Formula  Symmetry  Case  Method  Remark  Result
Mo(110), with half a layer of O in threefold hollows (2×1)  -  reacted Si(nPr)Cl3 (split into C3H7Cl2Si (on O) and Cl (on Mo)), coverage 0.89 per nm²  r2SCAN on r2SCAN+rVV10 geometries  other products may be lower  work function after adsorption 4.59 eV
bare Ru(0001)  -  reaction Ru(EtCp)(dmpd) → C14H19Ru* + H* (by C-H scission; Ru(EtCp)(dmpd) = (2,4-dimethylpentadienyl)(ethylcyclopentadienyl)ruthenium) at a full inhibitor layer of aniline (bound by aniline → C6H6N* + ½ H2; 1.9 per nm²), less one molecule per cell,, 1.57 nm² cell, gas at 10 Pa  transition-state theory on rev-vdW-DF2//r2SCAN+rVV10  not checked against measurements; with estimated vibrations  Arrhenius activation energy of the reaction from the adsorbed state at 250 °C 0.16 eV; common logarithm of the forward reaction rate coefficient (per second, from the adsorbed state) at 250 °C 11.5; log10 of the reverse rate constant in s⁻¹ at 250 °C 5.6; log10 of the probability of reaction per gas-surface collision at 250 °C 0.0
methylated amorphous SiO2 (a model of SiOCH), with 2.8 Si-CH3 and 1.4 OH per nm²  -  reaction O-H* + Ru(EtCp)2 → O-Ru(EtCp)* + EtCpH (Ru(EtCp)2 = bis(ethylcyclopentadienyl)ruthenium) at a full inhibitor layer of (diethylamino)trimethylsilane (bound by SiMe3(NEt2) + H* → SiC3H9* + C4H11N; 0.7 per nm²), 1.45 nm² cell  HSE06-D3(BJ)//r2SCAN+rVV10  not checked against measurements; one patch of a glass that a learned potential made; the slab may have a lower form  ETS − E(separated reactants) 1.91 eV; ETS − EIS, with the adsorbed state as initial state (IS) 2.82 eV; ETS(inhibited) − ETS(uninhibited), each at its best site 0.67 eV; energy of the adsorbed products relative to the separated reactants 1.13 eV; reaction energy including product desorption, relative to the separated reactants 2.37 eV
Ir(C2H4)2(acac) adsorbed on the Ir(111) surface  -  acac: acetylacetonate  optB88-vdW//rev-vdW-DF2  the same calculation in rev-vdW-DF2 missed its lab check on binding energies  harmonic free energy of adsorption at 10 Pa and 200 °C -0.91 eV; harmonic free energy of adsorption at 10 Pa and 300 °C -0.58 eV; harmonic free energy of adsorption at 10 Pa and 400 °C -0.25 eV
CoSi2  -  open step edge parallel to [11-2] between (111) terraces, fluorite-type, no reconstruction, one-trilayer-high step from the (375) vicinal surface, 9.4 Å wide terraces with full Si-Co-Si termination, edge termination ranked third in stability by PBEsol at the midpoint of the chemical potential range, minimum coordination number 4 (on Co), Si-deficient by 1 atom per period with respect to the crystal and its terraces  r2SCAN+rVV10 on rescaled PBEsol geometries  this method missed its lab check  formation energy per step period at the center of the chemical potential range bounded by the pure elements 2235 meV; step formation energy β per unit length (chemical potentials halfway between the elemental limits) 343.8 meV/Å; step formation energy per period in the Co-rich limit (μ_Co of pure Co) 1910 meV; step formation energy per period in the Si-rich limit (μ_Si of pure Si) 2559 meV
polar orthorhombic (Pca2_1) ZrO2, Gd on 6.25% of cation sites, Ce on 3.12% of cation sites, compensating O vacancies on 1.56% of O sites  -  mechanically free, single Zr29Gd2CeO63 SQS, monodomain, long axis as 1, polarization as 3, sign of P taken from the fluorite reference  PBEsol  not checked against measurements  piezoelectric stress coefficient e33 -1.37 C m⁻²; piezoelectric stress coefficient e31 -0.99 C m⁻²; piezoelectric stress coefficient e32 -1.65 C m⁻²; piezoelectric stress coefficient e15 -0.12 C m⁻²; piezoelectric stress coefficient e24 0.79 C m⁻²
homogeneous gas-phase silylation step WOF4 + SiH4 → WO(SiH3)F3 + HF  -  -  transition-state theory with Eckart tunneling on ωB97M-V//ωB97X-D3(BJ) (ωB97X-V for some structures)  not checked against measurements  log10 rate constant (cm3 molecule-1 s-1, 100 °C, high-P limit) -39.8; log10 rate constant (cm3 molecule-1 s-1, 200 °C, high-P limit) -34.0; log10 rate constant (cm3 molecule-1 s-1, 300 °C, high-P limit) -30.2; log10 rate constant (cm3 molecule-1 s-1, 400 °C, high-P limit) -27.5
HfZrO4  Cmmm  Ti on Zr's site  r2SCAN with HSE06 band edges  the carriers may be the host's own; a charge may not be stable; this method missed its lab check  lowest stable charge state -2 e
clean Si(001)-2×1  -  band of the rock of CH3 bonded to Si (mixed with the wag of SiH2 bonded to C and Ge; 2 modes per cell) at the reacting site after the step SiH3CH3(g) → SiH2CH3* + H* (at the two atoms of one dimer (bare Si and bare Ge)), 2.4 nm² cell  r2SCAN+rVV10  the product may have lower forms  intensity-weighted mean harmonic frequency 859 1/cm; harmonic frequency of the deuterated isotopologue (D replacing H) 670 1/cm
In-Ga-O in the amorphous phase (In:Ga at. ratio 3:1)  -  O atom (bonded to 3 In and 1 Ga; to 4 In without the defect; 3.76 Å from the defect) at an O vacancy (charge +2; the missing O was bonded to 3 In and 1 Ga; nearest metals Ga at 1.9 Å, In at 2.3 Å, In at 2.5 Å, In at 2.5 Å and In at 3.4 Å)  r²SCAN  not checked against measurements; a learned potential made the glass; includes a lasting rearrangement of the glass; without the cell's charged background, about 0.2 eV higher per unit of positive charge; with the core hole its sign may differ  initial-state O 1s binding energy relative to the average for oxygen in the defect-free film 0.23 eV; O 1s binding energy shift in the initial-state approximation, relative to the same atom without the defect 0.19 eV
In-Ga-Zn oxide (amorphous, 1:2:1 metal atomic ratio)  -  In atom (neighbours O at 2.06, 2.12, 2.15, 2.20 and 2.23 Å; nearest metal Ga at 2.99 Å; 4.3 Å from the defect) at an O vacancy (charge +1; the missing O was bonded to 2 In, 1 Ga and 1 Zn; nearest metals Zn at 2.1 Å, In at 2.2 Å, In at 2.3 Å, Ga at 2.5 Å and In at 3.3 Å)  r²SCAN  not checked against measurements; a learned potential made the glass; this method's Ga and In couplings were 30 to 70% too small in two measured radicals; the isotropic part lacks core polarization; this form is never the stable one in HSE06  isotropic ¹¹⁵In HFCC 174 MHz; ¹¹⁵In hyperfine coupling tensor principal component (smallest in magnitude) 172 MHz; intermediate-magnitude principal value of the ¹¹⁵In hyperfine tensor 173 MHz; A_max(¹¹⁵In) (hyperfine principal value of largest magnitude) 178 MHz
wurtzite GaN  -  iron-on-gallium substitution neighboring a hydrogen interstitial defect (Fe_{Ga}–H_{i}), charge 0, spin 2, about Cs symmetry, nucleus: N with 3 Ga at 1.92 to 1.94 Å and 1 Fe at 1.94 Å, 1.94 Å from the atom with the most spin  HSE06  -  integrated p spin density inside the atomic PAW sphere 0.052 electrons
the gas-phase dissociative ionization e⁻ + Al(nBu)Cl2 → Al(nBu)Cl + Cl⁺ + 2 e⁻  -  -  CCSD(T)//ωB97X-D3(BJ)  not checked against measurements  Eth (thermochemical, 0 K) 18.03 eV
aqueous Si-Cl bond hydrolysis in the halogen-etched Si model cluster Si(SiH3)3-Cl  -  pure water, 3 explicit water molecules added, via the associative pathway  PBE0-D3(BJ)/SMD//B3LYP-D4  this method missed its lab check  Δ‡G at 25 °C (greatest increase from the reactants or any preceding local minimum) 28.2 kJ mol⁻¹; per-bond log10 TST rate (rate in s⁻¹) in water alone at T = 25 °C 7.9
In-Ga-O in the amorphous phase (In:Ga at. ratio 1:5)  -  O atom (bonded to 4 Ga; to 3 Ga without the defect; 3.11 Å from the defect) at an O vacancy holding one H (charge -1; as H on metal; the missing O was bonded to 3 Ga; nearest metals Ga at 2.1 Å, Ga at 2.2 Å, Ga at 2.3 Å, Ga at 3.1 Å and Ga at 3.7 Å)  r²SCAN  such values missed their lab check; a learned potential made the glass; metals trap two of the electrons, and in HSE06 such forms are almost never as stable as charge +1; includes a lasting rearrangement of the glass  ¹⁷O quadrupole coupling C_Q (eQV_zz/h) 2.80 MHz; asymmetry parameter of the nuclear quadrupole interaction 0.82
AlMe2Cl adsorbed on hydroxylated monoclinic HfO2(-111), with 2.3 terminal OH, 2.3 bridging OH and 2.3 H2O per nm²  -  coverage 0.76 per nm², intact  r2SCAN+rVV10  not checked against measurements; counts from the monomer, though the vapour can be largely dimers; a bond of the surface opens  Ead (negative values indicate attraction to the surface) -2.26 eV